Calculations on BiRuF6 (space group R-3) with r2SCAN yield a formation energy relative to the convex hull of 69 meV atom⁻¹, a cohesive energy (E_coh) of 3.90 eV/atom, a theoretical density of 5.83 g/cm³ and a spin-orbit-corrected formation energy per atom of -2.072 eV/atom.

Calculations on rhombohedral Y8C3OSe3 (space group R-3m) with r2SCAN yield a bulk elastic modulus of 98 GPa.

Calculations on LaScNi2P2 (space group P-3m1) with r2SCAN yield an occupied Ni 3d band centre relative to EF of -2.11 eV, a P 3p PDOS per atom integrated over occupied states of 4.0 and an occupied P 3p band centre relative to EF of -3.97 eV.

Calculations on TaSbO5 (space group P21/m) with r2SCAN yield a NN Sb–O separation of 1.85 angstrom and a NN Ta–O separation of 1.90 angstrom.

With r2SCAN, we obtain for Ti3IrS6 (space group R-3) a bulk elastic modulus of 96 GPa.

Calculations on the 119Sn Mössbauer spectrum of Sc6FeSn2 (space group P-62m) with r2SCAN yield a Sn Mössbauer isomer shift with respect to CaSnO3 or SnO2 of 1.76 mm/s, an electric quadrupole splitting at the tin nucleus of -0.43 mm/s, a Sn-site Vzz of 5.13 ×10²¹ V/m² and a Sn-site field-gradient asymmetry parameter of 0.00.

With r2SCAN+rVV10, we obtain for monoclinic GaHgCl3 (space group P21) a shear modulus of 8.8 GPa, a Young modulus of 22.2 GPa, a Poisson ratio of 0.27, a theoretical density of 4.95 g/cm³, a bulk modulus of 14.1 GPa and a universal anisotropy index A^U of 3.0.

With r2SCAN, we obtain for La2Zn3Ge4 (space group Cmce) a plasma frequency ωp of 3.86 eV, a √⟨v_F²⟩ of 5.62 ×10⁵ m/s, a ρλ of 20.2 ×10⁻¹⁶ Ω m², a lowest Drude plasma frequency of 2.48 eV, a largest principal plasma frequency of 5.25 eV and a ρλ along the most favorable axis of 11.7 ×10⁻¹⁶ Ω m².

With r2SCAN, we obtain for tetragonal Zn2Rh3Fe (space group P4/mmm) a lightness (L*) of 80, a CIELAB a* of 1, a b* coordinate in CIELAB colour space of -2 and a C* value in CIELAB color space of 2.

Calculations on orthorhombic Pt6La5Ca (space group Immm) with r2SCAN yield a plasma frequency ωp of 4.41 eV, a √⟨v_F²⟩ of 5.83 ×10⁵ m/s, a ρλ of 15.5 ×10⁻¹⁶ Ω m², a lowest Drude plasma frequency of 3.96 eV, a largest principal plasma frequency of 4.76 eV and a ρλ along the most favorable axis of 13.4 ×10⁻¹⁶ Ω m².

Calculations on γ2-Al8Cr5 with r2SCAN yield a R(450 nm) of 54 %, a R(550 nm) of 55 %, a R(633 nm) of 55 % and a R(650 nm) of 55 %.

With r2SCAN, we obtain for monoclinic ordered YAgSe1.5S0.5 (space group Cm) an electron DOS mass mde of 0.43 m0, a conduction-band effective DOS at room temperature of 7.1e+18 per cm³, an energy separation to the next conduction band of 0.28 eV, a hole mass of 0.60 m0, a m*_DOS,h of 0.58 m0 and a valence band effective density of states Nv at room temperature of 1.1e+19 per cm³.

Calculations on trigonal InAu2Mg2Sr (space group P-3m1) with r2SCAN yield an unscreened Drude plasma frequency ħω_p of 5.08 eV, a minimum Drude plasma frequency over polarization directions of 3.56 eV, a lowest volume plasmon energy Ep of 9.23 eV, a localized surface plasmon resonance quality factor −ε1/ε2 at 633 nm of 0.16, a solar absorptance at zero transmittance of 32 % and a visible light transmittance of a 10 nm film of 20 %.

Calculations on tetragonal Mn2MoTi3 (space group P4/mmm) with r2SCAN (remark: metallic, and in good metals electrons carry most of the heat) yield a Pugh ratio (K/G) of 2.78, a compressional wave velocity of 4.89 km s⁻¹, a transverse speed of sound of 2.41 km s⁻¹, a Debye-averaged speed of sound of 2.71 km s⁻¹, a Debye characteristic temperature of 324 K and a κL,min of 0.87 W/m-K.

With r2SCAN, we obtain for hexagonal Al3Sc3C2O5 (space group P63/mmc) an electron DOS mass mde of 1.9 m0, a conduction-band effective DOS at room temperature of 6.7e+19 per cm³, an energy separation to the next conduction band of 0.00 eV, a hole mass of 0.58 m0, a m*_DOS,h of 1.6 m0 and a valence band effective density of states Nv at room temperature of 5.2e+19 per cm³.

With r2SCAN, we obtain for Ag2Zn (space group I4/mmm) an unscreened Drude plasma frequency ħω_p of 9.17 eV, a minimum Drude plasma frequency over polarization directions of 9.01 eV, a localized surface plasmon resonance quality factor −ε1/ε2 at 633 nm of 6.9, a solar absorptance at zero transmittance of 12 %, a visible light transmittance of a 10 nm film of 51 % and a width of the hyperbolic region of 0.00 eV.